Simulation summary

When a Mn substitutional on Si in zinc-blende Ge$_{0.5}$Si$_{0.5}$ is calculated with HSE06 (remark: less sure for a partly filled d or f shell; a charge may not be stable; this method missed its lab check), the transition level above valence band (-1/-2) is 0.83 eV and the transition level below conduction band (-1/-2) is 0.26 eV.
We ran RPBE on rescaled r2SCAN geometries on a freestanding nanowire (growth direction [110], diameter 0.6 nm) of tungsten (Im-3m) (8 atoms/cell) and found that its density of states at the Fermi level is 1.36 states/(eV atom).
When initially bare C-type (bixbyite) In$_2$O$_3$(111) after HCl adsorption to a surface coverage of 5.1 per square nanometer (1.78 nm² supercell) is calculated with r2SCAN+rVV10 (remark: a rebuilt layer, which a real surface needn't reach), the highest occupied level of the slab's upper half (relative to vacuum) is -7.31 eV and the lowest unoccupied level of the slab's upper half (relative to vacuum) is -5.52 eV.
We ran PBEsol on rescaled r2SCAN geometries on a suspended (0001)-oriented film, 0.9 nm in thickness, of palladium silicide (P-62m) (5-atomic-layer slab, Pd/Si-terminated on both sides with an as-cut spacing of 1.75 Å to the next Pd/Si layer, transport along [11-20] at 300 K) (remark: not checked against measurements) and found that its ballistic conductance per width is 3.68 G₀/nm, its ballistic conductance per cross-sectional area is 0.320 ×10¹⁵ S/m², its ratio to the bulk's ballistic conductance per area is 0.908 and its ratio to the bulk's conductivity (at the same constant relaxation time) is 0.912.
We ran r2SCAN on the 10 O atoms (those within 4 Å of the defect) at an O vacancy holding one H (charge +1; as H on metal; the missing O was bonded to 2 Ga and 1 Zn; nearest metals Ga at 1.7 Å, Zn at 1.8 Å, Ga at 3.0 Å, Zn at 3.5 Å and Zn at 3.5 Å) in Ga-Zn-O in the amorphous phase (Ga:Zn at. ratio 1:5) (remark: not checked against measurements; a learned potential made the glass; includes a lasting rearrangement of the glass; without the cell's charged background, about 0.2 eV higher per unit of positive charge) and found that its mean initial-state O 1s binding-energy shift (relative to the same atoms without the defect) is -0.10 eV.
When wurtzite GaN with 4.17% Be and 4.17% Sn on the cation sublattice (fully relaxed, single Ga$_{44}$Be$_2$Sn$_2$N$_{48}$ SQS, single domain) is calculated with LDA (remark: not checked against measurements), the elastic constant C11 is 359 GPa, the elastic constant C12 is 135 GPa, the elastic constant C13 is 99 GPa, the elastic constant C33 is 400 GPa and the elastic constant C44 is 95 GPa.
We ran r2SCAN + T-matrix and Boltzmann transport on a S substitutional on O in indium gallium zinc oxide (R3m) (ordered configuration, O site (1 Ga, 3 Zn neighbors), charge state q = 0, isotropic average) (remark: this method missed its lab check; the real, disordered material conducts heat much less well) and found that its lattice thermal conductivity at 300 K (1e17 defects/cm³) is 24.8 W/(m K), its lattice thermal conductivity at 300 K (1e18 defects/cm³) is 24.7 W/(m K), its lattice thermal conductivity at 300 K (1e19 defects/cm³) is 24.3 W/(m K), its lattice thermal conductivity at 300 K (1e20 defects/cm³) is 21.7 W/(m K) and its lattice thermal conductivity at 300 K (1e21 defects/cm³) is 15.4 W/(m K).
When the reaction Nb-O + H2O → Nb-OH + H-O of one molecule with one Nb-O bond in glassy Nb$_2$O$_5$ (attack on Nb bonded to 6 O, cleaving one typical 2 Å bond to O that bridges 2 Nb at 163°) is calculated with transition-state theory on r2SCAN+rVV10 (remark: not checked against measurements; a learned potential made the glass; other bonds change too; may be several orders of magnitude too high; the search is unsure in glasses with a metal; rough, as the saddle's unstable mode wasn't resolved; the attacked bond doesn't fully break; no tunnelling or back reaction), the log10 of the rate per bond in s⁻¹ (in equilibrium with the gas at 1 bar, 25 °C) is -9.4.
When the reaction O-H* + ZrCp(NMe2)3 → O-Zr(C5H5)(NMe2)2* + HNMe2 (first ligand exchange) on hydroxylated (0001) surface of wurtzite-type ZnO, bearing 5.6 bridging OH groups per square nanometre (1.08 nm² supercell) is calculated with transition-state theory on r2SCAN+rVV10 (remark: this method missed its lab check on barriers; other bonds change too; the polar slab has an unscreened field), the log10 of the rate constant of crossing the barrier in s⁻¹ (from the adsorbed state, 100 °C) is 9.8, the log10 of the rate constant of crossing the barrier in s⁻¹ (from the adsorbed state, 200 °C) is 10.4, the log10 of the rate constant of crossing the barrier in s⁻¹ (from the adsorbed state, 300 °C) is 10.8 and the log10 of the rate constant of crossing the barrier in s⁻¹ (from the adsorbed state, 400 °C) is 11.1.
When the reaction TiI4* → TiI3* + I* on Si/Ti-terminated Ti5Si3(0001) is calculated with rev-vdW-DF2 (remark: the program warned about an electronic state; the barrier may be far too high, as the path may not begin at the reactant's lowest pose; it probably has a faster way to split), the Ti-I distance in the transition state (breaking bond) is 3.14 Å, the magnitude of the transition state's imaginary frequency (rigid slab) is 46 cm-1, the net Bader charge on the adsorbate in the transition state is -0.58 e and the zero-point correction to the forward barrier is -0.01 eV.
We ran r2SCAN on the 15 non-hydroxyl O atoms (those within 4 Å of the defect) at interstitial H (charge +1; as a hydroxyl; nearest metals Zn at 2.5 Å, Ga at 2.5 Å, In at 2.6 Å, Ga at 2.7 Å and In at 2.8 Å) in amorphous In-Ga-Zn-O (In:Ga:Zn = 2:1:1) (remark: not checked against measurements; a learned potential made the glass; without the cell's charged background, about 0.2 eV higher per unit of positive charge) and found that its mean initial-state O 1s binding-energy shift (relative to the same atoms without the defect) is 0.01 eV.
We ran HSE06 on C on O's site in alpha-quartz SiO2 (P3221) (net spin 1 μB at charge +1 and 2 μB at charge 0, in a metastable form at charge 0) (remark: one charge is never the lowest (negative U); such values missed their lab check) and found that its relaxation energy (charge +1, from the geometry of charge 0) is 2.41 eV.
When a Ca substitutional on Si in 4H-silicon carbide (Si(k) site, total magnetization 1 μ_B (q = +1) and 2 μ_B (q = 0)) is calculated with r2SCAN (remark: the spin is unsure; may be a broken-symmetry spin state; this method missed its lab check), the transition level above valence band (+1/0) is 0.24 eV and the transition level below conduction band (+1/0) is 2.36 eV.
When a suspended (111)-oriented film, 1.12 nm in thickness, of ruthenium aluminide (Pm-3m) (conduction along [10-1] at 300 K, decomposed by atomic-sphere projection, ordered array of 6.5 hydrogen adatoms per nm² on the upper face of 13 atomic layers ending in aluminum on both sides) is calculated with r2SCAN, the share of the ballistic conductance (layer 12 from the top, Ru) is 16.2 % and the share of the ballistic conductance (layer 13 from the top, Al) is 1.6 %.
We ran scalar-relativistic r2SCAN on an isolated Sc⁰–Zn⁰ atom pair (screened-to-unscreened ratio of the internuclear potential, for the lowest state found) (remark: not checked against measurements) and found that its screening function (1.8 Å apart) is 0.000712, its screening function (2 Å apart) is 0.000320, its screening function (2.2 Å apart) is 9.49e-05, its screening function (2.4 Å apart) is -2.06e-05 and its screening function (2.6 Å apart) is -6.51e-05.
When the reaction [C2H3O2]* + TiCl4 → Cl* + [C2H3O2]TiCl3* at a full inhibitor layer of acetic acid (bound by AcOH → C2H3O2* + ½ H2; 7.6 per nm²), less one molecule per cell, on clean Ru(0001) surface (cell footprint 1.57 nm², gas pressure set to 10 Pa) is calculated with transition-state theory on optB88-vdW//r2SCAN+rVV10 (remark: not checked against measurements; from a constrained structure, not a true saddle; the product can fall back, so it assumes a further step that takes 1 s; with estimated vibrations), the log10 of the net rate per site in s⁻¹, ignoring competing reactions (150 °C) is 2.6, the log10 of the net rate per site in s⁻¹, ignoring competing reactions (250 °C) is 0.9 and the log10 of the net rate per site in s⁻¹, ignoring competing reactions (350 °C) is -1.2.
We ran r2SCAN on wurtzite Al0.75Sc0.25N with Lu on 12.5% of the cation sites (stress-free, one quasi-random Al30Sc12Lu6N48 cell, single domain) (remark: not checked against measurements) and found that its piezoelectric constant e33 is 2.54 C/m², its piezoelectric constant e31 is -0.75 C/m², its piezoelectric constant e15 is -0.22 C/m² and its piezoelectric constant e31,f of a clamped film is -2.38 C/m².
We ran harmonic transition-state theory on r2SCAN+rVV10//rev-vdW-DF2 on the reaction H$_2$O* + Cl* → HCl* + OH* on Al-terminated γ-TiAl(110) (remark: the same calculation in rev-vdW-DF2 missed its lab check on barriers; a lower minimum lies just before the saddle; the slab's lower magnetic state isn't used) and found that its log10 of the forward rate constant in s⁻¹ (200 °C, per site at unit coverages) is 6.1, its log10 of the forward rate constant in s⁻¹ (300 °C, per site at unit coverages) is 7.0 and its log10 of the forward rate constant in s⁻¹ (400 °C, per site at unit coverages) is 7.6.
When gaseous Pt(CO)2(PH3) (name: dicarbonyl(phosphine)platinum) is calculated with ωB97M-V without VV10//ωB97X-D3(BJ) (remark: not checked against measurements), the mean static electronic polarizability is 14.4 Å³.
When the homogeneous gas-phase protolytic reaction between MoF$_5$ and HI producing MoF$_4$I and HF is calculated with transition-state theory with Eckart tunneling on ωB97M-V//ωB97X-D3(BJ) (remark: this method missed its lab check on rates), the log10 of the rate constant in cm³ molecule⁻¹ s⁻¹ (100 °C, high-pressure limit) is -16.3, the log10 of the rate constant in cm³ molecule⁻¹ s⁻¹ (200 °C, high-pressure limit) is -15.7, the log10 of the rate constant in cm³ molecule⁻¹ s⁻¹ (300 °C, high-pressure limit) is -15.3 and the log10 of the rate constant in cm³ molecule⁻¹ s⁻¹ (400 °C, high-pressure limit) is -15.0.
When the reaction C2H6* → C2H5* + H* on Al/Ir-terminated IrAl(110) is calculated with RPBE//rev-vdW-DF2 (remark: not checked against measurements), the reaction energy (each species adsorbed separately) is 0.25 eV.
When the gas-phase dissociative ionization e⁻ + AsCl2(NEt2) → AsCl(NEt2)⁺ + Cl + 2 e⁻ is calculated with ωB97M-V//ωB97X-D3(BJ) (remark: not checked against measurements), the thermochemical threshold energy at 0 K is 9.96 eV.
We ran PBEsol on a single Mo adatom on one layer of pseudomorphic Ag on Pt(111) (remark: the added element's arrangement is assumed) and found that its distance to the nearest Ag atom (at the easiest hop's saddle) is 2.68 Å, its height above the clean surface's outermost atom (at the easiest hop's saddle) is 2.17 Å, its Bader charge (at the easiest hop's saddle) is 0.45 e and its magnitude of its Hirshfeld spin moment (at the easiest hop's saddle) is 4.27 μB.
When the second intermediate in the aqueous cleavage of the Si-Si bond of Si(SiH3)F2-SiH3 (a cluster model of silicon) by HF2⁻ with NH4⁺ (3 further explicit waters, etchant at 1 mol/L, its parts already together, associative path; at this point: with the bond broken and a new group on the center) is calculated with B3LYP-D4/C-PCM, the Si-Si distance (bond to the leaving group) is 4.089 Å.
When the reaction N-H* + MoO2Cl2 → N-MoO2Cl* + HCl at a full inhibitor layer of hexafluoroacetylacetone (enol) (bound by Hhfac + NH2* → C5HO2F6* + NH3; 1.7 per nm²) on a-Si$_3$N$_4$ with 4.3 NH$_2$/nm² and 4.3 NH/nm² (cell footprint 1.16 nm², gas pressure set to 10 Pa) is calculated with transition-state theory on optB88-vdW//r2SCAN+rVV10 (remark: not checked against measurements; its edge-sharing tetrahedra may be unusually reactive; one patch of a glass that a learned potential made; the slab has a lower form; with estimated vibrations), the Arrhenius activation energy of the reaction from the adsorbed state (400 °C) is 0.93 eV, the log10 of the rate constant of the reaction from the adsorbed state in s⁻¹ (400 °C) is 4.5, the log10 of the reverse rate constant in s⁻¹ (400 °C) is 10.1 and the log10 of the reaction probability per collision (400 °C) is -9.1.
When MoCl5 adsorbed on a full inhibitor layer of ethanol (bound by EtOH + OH* → C2H5O* + H2O; 5.9 per nm²) on amorphous HfO2 with 6.7 OH per nm² (1.19 nm² cell) is calculated with rev-vdW-DF2//r2SCAN+rVV10 (remark: not checked against measurements; one patch of a glass that a learned potential made), the molecular adsorption energy (negative if bound) is -0.62 eV.
When the gas-phase abstraction Al(C2H5)3 + CH3 → Al(CH3CH)(C2H5)2 + CH4 is calculated with ωB97M-V//ωB97X-D3(BJ), the Eckart tunneling factor at the highest transition state (100 °C) is 4.8, the Eckart tunneling factor at the highest transition state (200 °C) is 2.5, the Eckart tunneling factor at the highest transition state (300 °C) is 1.9 and the Eckart tunneling factor at the highest transition state (400 °C) is 1.6.
We ran LAK on r2SCAN geometries on an O atom (bonded to 3 In and 1 Zn; 3.22 Å from the defect) at interstitial H (charge -1; as a hydroxyl; nearest metals Zn at 2.4 Å, Zn at 2.5 Å, In at 2.7 Å, Zn at 2.8 Å and Zn at 3.3 Å) in amorphous In-Ga-Zn-O (In:Ga:Zn = 1:1:2) (remark: such values missed their lab check; a learned potential made the glass; metals trap two of the electrons, and in HSE06 such forms are almost never as stable as charge +1; includes a lasting rearrangement of the glass) and found that its quadrupole coupling C_Q of ¹⁷O is 1.43 MHz.
When interstitial H in TiSi2 (Cmcm) is calculated with PBEsol (remark: not checked against measurements), the formation energy relative to that of H's most stable site (extreme Ti-rich limit, where a native defect costs no energy) is 0.86 eV, the formation energy relative to that of H's most stable site (extreme Si-rich limit, where a native defect costs no energy) is 0.37 eV and the formation energy relative to that of H's most stable site (chemical potentials midway between their two extremes) is 0.23 eV.
We ran HSE06 on r2SCAN+rVV10 geometries on Ruddlesden-Popper Sr4Ti3O10 ((001) film clamped to the lattice of SrMoO3, space group Aea2) (remark: not checked against measurements; its symmetry isn't settled) and found that its calculated band gap is 3.53 eV.
We ran PBEsol on Nb$_4$B$_3$C$_2$ (Cmcm) (r2SCAN-relaxed structure, c < a < b) and found that its ballistic conductance per area (across the (001) plane) is 0.429 ×10¹⁵ S/m², its ballistic conductance per area (across the (100) plane) is 0.421 ×10¹⁵ S/m², its ballistic conductance per area (across the (010) plane) is 0.167 ×10¹⁵ S/m², its ballistic conductance per area (across the (110) plane) is 0.419 ×10¹⁵ S/m², its ballistic conductance per area (across the (101) plane) is 0.413 ×10¹⁵ S/m² and its ballistic conductance per area (across the (011) plane) is 0.428 ×10¹⁵ S/m².
When vacant O site in amorphous Ga–Zn oxide (Ga:Zn = 1:2) (sample #4, 156 atoms) is calculated with DD-PBE0 + transition-state theory with r2SCAN prefactors (remark: a learned potential made the glass; not checked against measurements; the highest saddle's energy is only estimated), the log10 of the defect's diffusivity in cm²/s (at 100 °C, Fermi level at the conduction band minimum, with trapping at charge 0) is -41.2, the log10 of the defect's diffusivity in cm²/s (at 200 °C, Fermi level at the conduction band minimum, with trapping at charge 0) is -32.4, the log10 of the defect's diffusivity in cm²/s (at 300 °C, Fermi level at the conduction band minimum, with trapping at charge 0) is -26.7 and the log10 of the defect's diffusivity in cm²/s (at 400 °C, Fermi level at the conduction band minimum, with trapping at charge 0) is -22.7.